Calculated properties

the IrLiMnO₆(11-20) surface (space group #149) (10.0 Å slab) was studied in r2SCAN+rVV10, where its largest on-site spin moment equals 2.593 μB.